First-principles data

Calculations on acac ligand transfer from adsorbed Mo(acac)2 to the Mo(111) surface leaving adsorbed Mo(acac) (acac: acetylacetonate) with rev-vdW-DF2 (remark: an earlier saddle may be higher) yield a Mo-O distance in the transition state (breaking bond) of 3.38 Å, a magnitude of the transition state's imaginary frequency (rigid slab) of 22 cm-1, a net Bader charge on the adsorbate in the transition state of -2.65 e and a zero-point correction to the forward barrier of -0.03 eV.
Calculations on one impact of a neutral 15 eV Ar atom on surface obtained by adding 13.5 F atoms per nm² to pristine Si(100) with tilted dimers in p(2×2) order (incident along the normal, on a line that passes 0.72 Å from F 1.0 Å above the top and 1.81 Å from Si 0.2 Å below the top, slab at 0 K, depths below the host's highest atom, negative above it) with r2SCAN molecular dynamics (remark: one trajectory, not a mean) yield a kinetic energy of the slab (at 320.1 fs) of 4.46 eV.
With DFT-r2SCAN, we obtain for an O atom (bonded to 2 Ga and 2 Zn at 1.83 to 2.14 Å) in In-Ga-Zn oxide (amorphous, 3:2:1 metal atomic ratio) (defect-free, quenched sample 8) (remark: such values missed their lab check; a learned potential made the glass) a quadrupole coupling C_Q of ¹⁷O of 3.64 MHz and a field-gradient asymmetry η of 0.76.
With DFT (LDA), we obtain for Ruddlesden-Popper-type Ba₄Zr₃O₁₀ ((001) film at -2% biaxial strain, space group Cmce) (remark: not checked against measurements; the Ruddlesden-Popper cell can't hold tilts that may lower it) a strain energy relative to the stress-free cell of 157.4 meV per formula unit and a mean in-plane stress (positive if tensile) of -4.9 GPa.
With RPBE + transition-state theory with a kT/h prefactor, we obtain for oxygen vacancy near the SiO₂/Si(001) interface (0.0 Å into the Si from interface 1, total charge 0, reaction: Si-Si + NH3 → Si-NH2 + H-Si) (remark: one path at one site in one model; the bonds that change differ from those named; may include a change elsewhere in the stack; more than one step, with one saddle converged; not checked against measurements) a log10 of the zero-point-corrected forward rate per second (at 125 °C) of -10.7, a log10 of the zero-point-corrected forward rate per second (at 400 °C) of -0.8, a log10 of the zero-point-corrected reverse rate per second (at 125 °C) of -2.7 and a log10 of the zero-point-corrected reverse rate per second (at 400 °C) of 3.9.
With ωB97M-V//ωB97X-D3(BJ) (ωB97X-V for some structures), we obtain for the reaction of RuCl₂(CO)₃ with CH₃OH to form Ru(CH₃O)Cl(CO)₃ and HCl in the gas phase (remark: this method missed its lab check on activation energies; the saddle lies below the separated products) an activation enthalpy at 298 K (from separated reactants, singlet path) of 16.5 kJ/mol.
With ωB97M-V//ωB97X-D3(BJ), we obtain for the gas-phase dissociation Se(OH)(OtBu)⁺ → Se(OtBu)⁺ + OH (remark: not checked against measurements) a dissociation energy at 0 K of 2.98 eV.
Calculations on a surface O atom (bonded to Zn, and to Ta of the adsorbate; 0.6 Å above the adsorbate-free surface's top heavy atom) beside the adsorbed product of the step O-H* + Ta(NMe2)5 → O-Ta(NMe2)4* + HNMe2 on ZnO(0001) (wurtzite, hydroxylated, 5.6 bridging OH/nm²) (coverage 0.92 per nm²) with r2SCAN on r2SCAN+rVV10 geometries (remark: the slab has an unscreened polarization field; the product may have lower forms) yield a Bader charge of O (ground state) of -1.16 e and a Bader charge of O (with the core hole, counting its charge) of -0.73 e.
Calculations on the gas-phase addition Mo((CH3)3CN)2Cl2 + Si2H6 → Mo(SiH3NC(CH3)3)((CH3)3CN)(SiH3)Cl2 with transition-state theory with Eckart tunneling on PW6B95-D3(BJ)//ωB97X-D3(BJ) (remark: not checked against measurements; may be far slower at low pressure) yield a log10 of the rate constant in cm³ molecule⁻¹ s⁻¹ (100 °C, high-pressure limit) of -29.1, a log10 of the rate constant in cm³ molecule⁻¹ s⁻¹ (200 °C, high-pressure limit) of -26.3, a log10 of the rate constant in cm³ molecule⁻¹ s⁻¹ (300 °C, high-pressure limit) of -24.4 and a log10 of the rate constant in cm³ molecule⁻¹ s⁻¹ (400 °C, high-pressure limit) of -23.0.
With DFT-HSE06, we obtain for a rhodium-for-gallium substitution in ordered Ga₀.₂₅Al₀.₇₅P [P-43m, #215] (an ordered alloy, with the pure elements as reservoirs) (remark: a hybrid suits this metal reservoir poorly; not checked against measurements) a formation energy with Fermi level in mid gap of 1.87 eV, a most stable charge with Fermi level in mid gap of 0.00 e, a formation energy with Fermi level at valence band top (charge +2) of 0.99 eV, a formation energy with Fermi level at valence band top (charge +1) of 1.11 eV, a formation energy with Fermi level at valence band top (charge 0) of 1.87 eV and a formation energy with Fermi level at valence band top (charge -1) of 3.05 eV.
With r2SCAN+rVV10, we obtain for the band of the O-H stretch of hydrogen-bonded OH bonded to Hf and Si (one mode per cell) at the reacting site before the step O-HfCl3* + H2O2 → O-HfCl2(OOH)* + HCl (earlier: HfCl4 binds at O-H and loses Cl as HCl) on SiO₂(101) (α-cristobalite, 4.9 single silanols/nm²) (1.6 nm² cell) (remark: not checked against measurements) an infrared intensity (per cell, field normal to the surface) of 0.2 km/mol.
With DFT-r2SCAN, we obtain for an O atom (bonded to 2 Ga and 1 Zn; to 2 Ga and 2 Zn without the defect; 3.00 Å from the defect) at interstitial H (charge -1; as H on metal; nearest metals Zn at 1.6 Å, Zn at 2.0 Å, Zn at 2.4 Å, Ga at 2.5 Å and Ga at 2.9 Å) in amorphous Ga-Zn oxide (Ga:Zn = 1:2) (remark: not checked against measurements; a learned potential made the glass; usually not the lowest form at this charge; includes a lasting rearrangement of the glass; without the cell's charged background, about 0.2 eV higher per unit of positive charge; with the core hole its sign may differ) an initial-state O 1s binding-energy shift (relative to its element's mean in the defect-free film) of -0.15 eV and an initial-state O 1s binding-energy shift (relative to the same atom without the defect) of -0.24 eV.
With DD-r2SCAN, we obtain for In on Ge's site next to a vacancy of Ge in diamond-cubic Ge [Fd-3m] (net spin 0 μB at charge -1 and 1 μB at charge -2) (remark: it has rearranged away from the named sites; the spin is unsure; depends on the cell's size; such values missed their lab check) an emission width at 0 K (electron capture at charge -1) of 0.04 eV and an emission width at 0 K (hole capture at charge -2) of 0.04 eV.
With LAK on r2SCAN geometries, we obtain for an O atom (of a hydroxyl; neighbours Ga at 2.02 Å (which has 5 O), Zn at 2.04 Å (3 O), In at 2.29 Å (6 O); H at 0.974 Å; 0.97 Å from the defect) at interstitial H (charge -1; as a hydroxyl; nearest metals Zn at 2.3 Å, Ga at 2.3 Å, In at 2.5 Å, Ga at 2.8 Å and Ga at 3.0 Å) in In-Ga-Zn oxide (amorphous, 1:4:1 metal atomic ratio) (remark: such values missed their lab check; a learned potential made the glass; metals trap two of the electrons, and in HSE06 such forms are almost never as stable as charge +1) a quadrupole coupling C_Q of ¹⁷O of -5.59 MHz and a field-gradient asymmetry η of 0.15.
With DFT-r2SCAN, we obtain for lithium diffusion by exchange with a vacancy in OsAl [Pm-3m, #221] (on Os's site, paired with a vacancy of Os) (remark: not checked against measurements) a solute-vacancy binding energy (positive if they attract) of 0.33 eV.
With PBE0-D3(BJ)/SMD//B3LYP-D4 with no outer waters, we obtain for the aqueous conversion of [Pb(C3H3O4)(H2O)3]⁺ (roughly square pyramidal, singlet, ligand bound by 2 carboxyl O, protonated at carboxyl O) to [Pb(C3H3O4)(H2O)5]⁺ (capped trigonal prismatic, singlet, ligand bound by 2 carboxyl O, protonated at carboxyl O) (balanced by liquid water; ligand, in any protonation state: malonate) (remark: not checked against measurements) a standard Gibbs energy change at 25 °C of 9.1 kJ/mol.
With r2SCAN on HSE06 geometries, we obtain for a carbon-for-aluminum substitution complexed with a magnesium-for-aluminum substitution in α-Al₂O₃ (charge +1, spin 1/2, about C1 symmetry, nucleus: O with 3 Al at 1.77 to 1.87 Å, 2.61 Å from the atom with the most spin) a quadrupole coupling eQVzz/h of ¹⁷O of 3.76 MHz and a net spin on the atom (in its Voronoi cell) of 0.044 electrons.
With CCSD(T)//ωB97X-D3(BJ), we obtain for the reaction of Hf(CH₃O)(OH)₃ with H₂O to form Hf(OH)₄ and CH₃OH in the gas phase (remark: the same calculation in ωB97M-V missed its lab check on activation energies; the saddle lies below the separated products; its basis overbinds saddles with such heavy atoms, so the barrier is probably too low) an activation enthalpy at 298 K (from separated reactants, singlet path) of -12.3 kJ/mol.
With r2SCAN on HSE06 geometries, we obtain for a technetium-for-tin substitution in rutile SnO₂ [P4₂/mnm, #136] (charge +2, spin 1/2, about D2h symmetry, nucleus: O with 3 Sn at 2.05 to 2.07 Å, 3.62 Å from the atom with the most spin, mean of 4 alike) (remark: in a test radical the isotropic part was over 25% off the all-electron value) an isotropic ¹⁷O hyperfine coupling a of -1.13 MHz and an axial ¹⁷O hyperfine coupling b (A∥ = a + 2b) of -0.42 MHz.
With DFT-HSE06, we obtain for a bismuth-for-gallium substitution in luzonite Ga₀.₇₅Al₀.₂₅As [P-43m, #215] (an ordered alloy) an emission width at 300 K (hole capture at charge 0) of 0.19 eV.
With LAK on r2SCAN geometries, we obtain for an O atom (bonded to 3 Ga; 2.45 Å from the defect) at an O vacancy with two H 4.0 and 5.8 Å away (charge +2; as one H on metal and a hydroxyl; the missing O was bonded to 3 Ga; the metals nearest to the vacant site are Ga at 2.1 Å, Ga at 2.2 Å, Ga at 2.6 Å, Ga at 2.8 Å and Ga at 3.0 Å) in amorphous In-Ga oxide (In:Ga = 1:5) (remark: such values missed their lab check; a learned potential made the glass; includes a lasting rearrangement of the glass) a quadrupole coupling C_Q of ¹⁷O of 5.18 MHz.
Calculations on a C atom (bonded to 1 C at 1.34 Å and 3 Si at 1.96 to 1.99 Å; bonded to the added C; 0.2 Å into the 4H-SiC from the interface) at interstitial C (charge +1; spin moment 1 μB; 1.1 Å into the amorphous SiO2 from the interface) in a stack of SiO₂/4H-SiC(1-100) with PBEsol ΔSCF on HSE06 geometries (remark: atoms' shifts narrowly missed their lab check; one small model of the interface; includes a wider rearrangement of the stack; atoms move off their sites) yield an initial-state part of the C 1s shift (relative to the mean line inside the 4H-SiC without the defect) of 2.14 eV and a final-state (screening) part of the C 1s shift (relative to the mean line inside the 4H-SiC without the defect) of 0.51 eV.
With DD-RSH-CAM, we obtain for a germanium-for-silicon substitution in beta-Si₃N₄ (remark: a charge may not be stable; the carriers may be the host's own) a transition level above valence band (-2/-4) of 6.64 eV and a transition level below conduction band (-2/-4) of 0.23 eV.
Calculations on an ordered monolayer of the silanetriol C10H7F17O3Si (O-H* + R-Si(OH)3 → O-Si(OH)2R* + H2O, R = 1H,1H,2H,2H-perfluorodecyl) on 4H-SiC(0001), with one OH on each top Si atom (2.44 molecules per nm², 1 per cell) with r2SCAN+rVV10 on rev-vdW-DF2 geometries (remark: this kind of calculation missed its lab check; on the hexagonally stacked one of this polytype's two terraces; such changes were mostly too negative; the silanes aren't cross-linked; the uncoated slab has two close forms, which differ in work function) yield a change in work function on coating (the step in the vacuum level, with no band bending) of 0.33 eV.